Simulation summary

Calculations on monoclinic CaSnP2O8 (C2/m, no. 12) with PBEsol yield an elastic Debye temperature of 508.2 K.

With rev-vdW-DF2, we obtain for KIrSe2 (R3m) an elastic Debye temperature of 247.4 K.

Calculations on Ta3Si2 (P4/mbm) with PBEsol yield an elastic Debye temperature of 414.6 K.

With PET-OMat-S (machine-learned potential), we obtain for orthorhombic YNiB2 (Amm2, no. 38) an elastic Debye temperature of 467.2 K.

With PBEsol, we obtain for orthorhombic Cu5Si (Cmmm, no. 65) an elastic Debye temperature of 393.2 K.

Calculations on cubic NbVMo2 (Fm-3m, no. 225) with PBEsol yield an elastic Debye temperature of 404.9 K.

Calculations on tetragonal Ag2ScBSe4 (I-4, no. 82) with PBEsol yield an elastic Debye temperature of 171.5 K.

With PBEsol, we obtain for tetragonal VCu2Zn (P4/mmm, no. 123) an elastic Debye temperature of 382.8 K.

With r²SCAN, we obtain for tetragonal Al2Se5 (I4/m, no. 87) an elastic Debye temperature of 266.3 K.

Calculations on TaCo2Al (P4/mmm) with HSE06 yield an elastic Debye temperature of 445.2 K.

Calculations on FePdPt2 (P4/mmm) with PBEsol yield an elastic Debye temperature of 320.3 K.

With PBEsol, we obtain for monoclinic NiAl5 (C2/m, no. 12) an elastic Debye temperature of 479.5 K.

Calculations on tetragonal ZrTiPt (I4mm, no. 107) with PBEsol yield an elastic Debye temperature of 314.8 K.

Calculations on rhombohedral BaCaPCl (R3m, no. 160) with PBEsol yield an elastic Debye temperature of 235.6 K.

With PET-MAD-S 1.6 (machine-learned potential), we obtain for Y4Te3Se5 (Fmm2) an elastic Debye temperature of 227.9 K.

Calculations on tetragonal Ti2NiPtGe2 (P-4m2, no. 115) with PET-OMAD-S (machine-learned potential) yield an elastic Debye temperature of 387.5 K.

With PBEsol, we obtain for tetragonal TaPt2Al (P4/mmm, no. 123) an elastic Debye temperature of 280.6 K.

With PBEsol, we obtain for rhombohedral Sr3SeO6 (R-3, no. 148) an elastic Debye temperature of 361.2 K.

With PET-MAD-S 1.6+D3(BJ) (machine-learned potential), we obtain for FrAgCu2TeSe (Cm) (1 + 1 superlattice) (remark: doubtful: it relaxed to a cell whose proportions differ from the given one's by over 8%) an elastic Debye temperature of 118.3 K.

Calculations on monoclinic Rb2Li2ThO4 (C2/m, no. 12) with PBEsol yield an elastic Debye temperature of 267.0 K.

Calculations on orthorhombic CaAg4P2 (Cmmm, no. 65) with HSE06 yield an elastic Debye temperature of 259.9 K.

With PBEsol, we obtain for tetragonal Be2CuInS4 (I-42m, no. 121) an elastic Debye temperature of 415.7 K.

With PET-OMAD-S (machine-learned potential), we obtain for Ga3PAsSb (Imm2) an elastic Debye temperature of 301.8 K.

With HSE06, we obtain for W2IrRh (P4/mmm) an elastic Debye temperature of 443.7 K.

With PBEsol, we obtain for rhombohedral LaPtCuGa (R3m, no. 160) an elastic Debye temperature of 213.4 K.

Calculations on tetragonal Rb2MgCl2Br2 (I4/mmm, no. 139) with HISS yield an elastic Debye temperature of 186.8 K.

With PBEsol, we obtain for rhombohedral Sr2CN2O (R-3m, no. 166) an elastic Debye temperature of 299.1 K.

Calculations on monoclinic YScGe2O7 (C2, no. 5) with PBEsol yield an elastic Debye temperature of 419.8 K.

Calculations on triclinic ordered AgZnAl0.5Ga0.5S3 (P1, no. 1) with PBEsol yield an elastic Debye temperature of 300.0 K.

With HSE06, we obtain for orthorhombic CdPbSTe (Pmm2, no. 25) an elastic Debye temperature of 162.6 K.

Calculations on CdZn3Se3Te (R3m) with PBEsol yield an elastic Debye temperature of 231.4 K.

Calculations on monoclinic Ga3PNSb (Cm, no. 8) with SevenNet-0 (machine-learned potential) yield an elastic Debye temperature of 179.9 K.